compound  symmetry  theory  remark  result
MgAl2SiO6(10-10) slab  R3  DFT-r2SCAN  -  surface energy 1.90 J/m²
PbPoTe  Fmmm  r2SCAN+rVV10  -  shear modulus 15 GPa; Young's modulus 40 GPa
CaGdTiTaO7  Imma  DFT-r2SCAN  -  density 6.56 g/cm³; energy above competing phases 4 meV/atom; cohesive energy 6.99 eV/atom
Sc2Pt2GeTe  I-42d  Meep, on r2SCAN with the gap of HSE06  -  wire-grid extinction ratio at 365 nm 39.6 dB; wire-grid transmittance at 365 nm 63 %
calcium iron nitride Ca5Fe2N4  P4/ncc  DFT-r2SCAN  the magnetic order is undecided  largest atomic moment 2.46 μB; magnetisation 0.00 T; lead of parallel spins over the best other order -1 meV per magnetic atom
zinc gallium telluride Zn9Ga4Te11  Pm  DFT-r2SCAN  -  magnetic moment 0.00 μB per atom
titanium aluminum germanide Ti2Al3Ge  Amm2  DFT-r2SCAN  -  magnetic moment 0.00 μB per atom
Rb2SnBr2F2  Pnma  r2SCAN+rVV10  -  formation energy -2.17 eV per atom